Nb2Pd3 (Immm), -1.5% uniaxial strain along [010] by DFT (r2SCAN) → volume 16 Å³/atom
monoclinic Ca6Se3TeS2 (#12) by DFT (r2SCAN) (remark: without LO-TO splitting) → highest zone-center phonon 252 cm-1
TiPtGe (P-6m2) by DFT (LDA) → computed band gap 0.0 eV
tetragonal Cs2RuBr5Cl (#107) by DFT-PBEsol → formation energy -1.2 eV/atom
trigonal Mg2LaAs2 (magnesium lanthanum arsenide) (#164) by DFT (r2SCAN) → bulk modulus 67 GPa
trigonal Cd5SnS5Te (#156) by MACE-MPA-0 (machine-learned potential) → volume 23 Å³/atom
trigonal MgZn2Se2Te (#156) by DFT-PBEsol → formation energy -0.7 eV/atom
orthorhombic ordered YIn0.5Ga0.5 (#38) by PET-OMAD-S (machine-learned potential) → shear modulus (Hill average) 32.86 GPa, Young's modulus (Hill average) 83.92 GPa, Poisson's ratio (Hill average) 0.277, longitudinal speed of sound in a polycrystal 4.217 km/s, transverse speed of sound in a polycrystal 2.342 km/s, elastic Debye temperature 265.2 K
orthorhombic Pb5Si2C (#35) by optB88-vdW (remark: without LO-TO splitting) → highest zone-center phonon 929 cm-1
1T-GeTe2 (P-3m1) by MACE-MPA-0 (machine-learned potential) (remark: doubtful: it includes the strain energy of another functional's geometry) → formation energy 0.0 eV/atom
tetragonal ordered Ti0.5Zr0.5Cu (#99) by RPA@r²SCAN → formation energy -0.1 eV/atom
HfNbCu (P4/nmm) by DFT-PBEsol → elastic constant C33 236.0 GPa, elastic constant C44 59.42 GPa, Drude plasma energy (along c) 3.660 eV, resistivity times mean free path, ρλ (mean over directions) 8.460 10⁻¹⁶ Ω m², resistivity times mean free path, ρλ (in the basal plane) 6.670 10⁻¹⁶ Ω m², resistivity times mean free path, ρλ (along c) 18.25 10⁻¹⁶ Ω m²
NaBO2 (Cmc21), +3% uniaxial strain along [010], other dimensions held by DD-RSH-CAM → computed band gap 9.4 eV
orthorhombic Mg2BiPO6 (#63) by DFT-PBEsol → computed band gap 3.7 eV
rhombohedral Rh-Sn compound Rh5Sn (#155) by vdW-DF3-opt2 → formation energy -0.1 eV/atom
orthorhombic GaAl5As6 (gallium aluminum arsenide) (#25) by DFT (LDA) → computed band gap 1.3 eV